First-principles data

r2SCAN-L predicts that NbRuCuAl (F-43m) has a volume of 14.5 Å³/atom.

DFT-PBEsol gives Ag1 Au1 Cl6 (P312) a volume of 22.7 Å³/atom.

DFT-PBEsol gives Hg1 K2 Se4 Si1 (I4̄2m) a lowest optical phonon at the zone centre (negative if imaginary) of 37.04 cm⁻¹.

MGGAC gives InAlN2 (R3m) (+1.6% biaxial strain in the (10-10) plane, other dimensions held) a computed band gap of 1.27 eV. Experiment gives Al0.5In0.5N (alloy, wurtzite, P63mc) an optical gap of 2.56 eV (film, sputtered on sapphire, degenerate n-type 10^20-10^21 cm-3, Burstein-Moss shifted).

r2SCAN+D3(BJ) gives Al2 O6 Sn1 Sr1 (R3̄) a static permittivity of 8.8.

vdW-DF-C09 gives Ba4SbCl5 (Immm) a mean electron mass of 0.40 m_e.

PET-OMAD-S (machine-learned potential) predicts that Al1 S4 Tl1 Zn1 (I4̄) has a bulk modulus of 39 GPa.

SevenNet-0 (machine-learned potential) predicts that Mo1 Zn4 Zr1 (F4̄3m) has an energy of formation of -0.18 eV/atom.

LDA+SOC predicts that MnCo4Tl2In (Pmmm) has a net moment of 0.66 μB/atom.

DFT-r2SCAN gives As2 Be1 Cs2 K2 (R3̄m) a hole mass (harmonic mean over directions) of 1.619 m_e.

HLE17 gives Al5 As1 N2 P2 (R3m) (under uniaxial strain of -3% in the [11̄00] direction) a density of states within about 0.2 eV of the Fermi level of 0.024 states/eV per atom.

DFT-PBEsol gives Hg4Se3S (Amm2) (-1.5% uniaxial strain along [010]) an energy relative to the unstrained cell of 0.771 meV/atom and a uniaxial stress, positive in tension of -0.552 GPa.